Simulation summary

r2SCAN-D4//ωB97X-D3(BJ) run on gas-phase silylation Pt(CH3)2(cod) + Si2H6 → Pt(SiH3)(CH3)(cod) + SiH3CH3, cod: 1,5-cyclooctadiene (remark: not checked against measurements) finished: enthalpy of the singlet transition state for step 1 of 2 relative to the separated reactants at 298 K = 74.1 kJ mol⁻¹
r2SCAN meta-GGA run on amorphous-phase InGaZnO₄, O atom (bonded to 2 In, 1 Ga and 1 Zn; 3.39 Å from the defect) at interstitial H (charge -1; as a hydroxyl; nearest metals Zn at 2.6 Å, Ga at 2.7 Å, In at 2.7 Å, Zn at 2.8 Å and Ga at 2.8 Å) (remark: such values missed their lab check; a learned potential made the glass; metals trap two of the electrons, and in HSE06 such forms are almost never as stable as charge +1) finished: ¹⁷O C_Q = -2.71 MHz, quadrupolar asymmetry parameter η_Q = 0.44
ωB97X-D3(BJ) run on gaseous PbF2⁺, doublet, cation of: lead difluoride finished: ω_1 (harmonic, 3 modes in ascending order) = 87 cm-1, ω_2 (harmonic, 3 modes in ascending order) = 494 cm-1, ω_3 (harmonic, 3 modes in ascending order) = 514 cm-1
LAK on r2SCAN geometries run on amorphous InGaZnO_x (In/Ga/Zn molar ratio 5/1/6), Zn atom (bonded to 4 O; 3.61 Å from the defect) at an O vacancy (charge +2; the missing O was bonded to 2 In and 2 Zn; nearest metals In at 2.5 Å, Zn at 2.6 Å, Zn at 2.6 Å, Zn at 2.6 Å and In at 2.7 Å) (remark: such values missed their lab check; a learned potential made the glass) finished: electric quadrupole interaction constant C_Q(⁶⁷Zn) = -14.0 MHz
RPBE ΔSCF on r2SCAN+rVV10 geometries run on Ir(111) surface with a 1/4 ML (2×2) oxygen overlayer in fcc hollow sites, surface Ir atom (bonded to 9 Ir, and to Cl of the adsorbate; 1.2 Å below the adsorbate-free surface's top heavy atom; one of 2 alike) beside intact adsorbed SiHCl3, coverage = 0.98/nm2 (remark: its lab check passed, but had no case like this; partly dissociated, with a bond stretched by over 18%; at best metastable, as a reacted form is lower) finished: Ir 4f7/2 core-level binding energy relative to E_F (calibrated against one experimental peak) = 60.49 eV, ΔBE(Ir 4f7/2) vs. the substrate peak = -0.32 eV
transition-state theory on optB88-vdW//r2SCAN+rVV10 run on clean (110) surface of molybdenum, bis(ethylbenzene)molybdenum adsorbed on a full inhibitor layer of ethanol (bound by EtOH → C2H5O* + ½ H2; 5.9 per nm²), less one molecule per cell,, 1.54 nm² periodic slab, gas held at 10 Pa (remark: not checked against measurements; the reference layer relaxed to a lower form; with estimated vibrations) finished: lg θ_eq for molecular adsorption at 250 °C, with no reactions considered = -6.5
r2SCAN ΔSCF on r2SCAN+rVV10 geometries run on a-HfO₂ with OH coverage of 6.7 nm⁻², N atom (in C6H18HfN3; bonded to 2 C and Hf; accepting an H bond from O; one of 2 alike) of the adsorbed product of the step O-H* + Hf(NMe2)4 → O-Hf(NMe2)3* + HNMe2, coverage = 0.84/nm2 (remark: not checked against measurements; one small patch, and a learned potential made the glass; the product may have lower forms) finished: ΔE_B(N 1s) vs. N bonded to 2 C and 1 Hf in Hf(NMe2)4(g) = -0.90 eV, initial-state (IS) shift of the N 1s core-electron binding energy from that of N attached to 2 C and Hf in gaseous Hf[N(CH₃)₂]₄ = -0.05 eV, final-state relaxation part of the N 1s chemical shift relative to N bonded to 2 C and one Hf in an isolated Hf(NMe2)4 molecule = -0.85 eV
harmonic transition-state theory on r2SCAN+rVV10//rev-vdW-DF2 run on CH₃CH(CH₂)NCHCNC* -> CH₃C(CH₂)NCHCNC* + H* on δ-Ni₂Si(100) with Ni termination, in the b < a < c setting (remark: the same calculation in rev-vdW-DF2 missed its lab check on barriers) finished: log10 of the forward rate constant in s⁻¹ at 200 °C = 7.7, log10 of the forward rate constant in s⁻¹ at 300 °C = 8.6, log10 of the forward rate constant in s⁻¹ at 400 °C = 9.2, log10 of the reverse reaction rate per site in s⁻¹ at unit coverages and 300 °C = 4.7